crystal; space group; case; method; electron affinity [eV]
hexagonal K3As (potassium arsenide); P6_3/mmc; (0001) surface plane, K-terminated, with KAs beneath, from the bulk band edges; DFT-HSE06; 1.6